| formula | space group | system | method | result | experimental value |
|---|---|---|---|---|---|
| MgHg2 | I4/mmm, #139 | - | DFT (r2SCAN) | crystallographic density Dx 10.84 g/cm^3; decomposition energy (negative if stable) 19 meV per atom; atomisation energy per atom 1.01 eV atom⁻¹; density of states at the Fermi level 0.25 per eV per atom | - |
| MnPtF6 | R-3 | transition: Néel | r²SCAN+U fit to orders, mean field | mean-field Néel temperature T_N from energy mapping 22 K | - |
| KIO4 | P2/c | - | diffusion Monte Carlo on cohesion (with LDA's fixed nodes) | DMC cohesive energy 2.82 eV atom⁻¹ | - |
| (Se8)(SCl2)2 | P1, #1 | - | r²SCAN+rVV10 | net magnetization 0.00 μ_B/atom | - |
| iron monoxide (FeO) | P21/c, #14 | - | r²SCAN+U | crystallographic density Dx 5.79 g/cm^3 | FeO (wüstite, NaCl type, Fm-3m): density = 5.7 g/cm³ (iron-deficient Fe1-xO) |
| magnesium indium selenide (MgIn2Se4) | P21/m, #11 | start: r²SCAN | G0W0 from r²SCAN | minimum direct band gap Eg (G0W0 on r2SCAN) 2.24 eV; energy of the minimum direct gap above Eg in r²SCAN-based G₀W₀ 0.02 eV | - |
| V2OF5 | P1, #1 | - | r²SCAN+rVV10 | computed energy band gap 0.76 eV | - |
| V4NF5 | I41/amd, #141 | - | r²SCAN+U | net magnetization 0.00 μ_B/atom | - |
| LiFe3O5 | Cc, #9 | - | DFT-PBE | volume per atom 12.8 Å3/atom | - |
| lithium zinc phosphide (LiZnP) | F-43m, #216 | - | DFT-PBE | crystallographic density Dx 3.61 g/cm^3; atomisation energy per atom 2.64 eV atom⁻¹ | - |
| Li3CuSbO5 | P-1 | - | DFT-PBEsol | net magnetization 0.00 μ_B/atom | - |
| spinel magnesium thioaluminate | - | - | DFT-PBE | crystallographic density Dx 2.55 g/cm^3; decomposition energy (negative if stable) 12 meV per atom; atomisation energy per atom 4.14 eV atom⁻¹ | - |
| LaFe4Si3O12 | R-3, #148 | - | r²SCAN+U | modulus of rigidity 135.5 GPa; Young's modulus 341 GPa | - |
| MnMoO3F3 | P1 | - | r²SCAN+U | modulus of rigidity 41 GPa; Young's modulus 87 GPa | - |
| TiCoB3 | Cmcm, #63 | - | DFT (r2SCAN) | formation energy per atom -0.75 eV atom⁻¹ | - |
| AcSI | R-3m | - | DFT (r2SCAN) | crystallographic density Dx 5.36 g/cm^3; decomposition energy (negative if stable) -40 meV per atom; atomisation energy per atom 4.85 eV atom⁻¹ | - |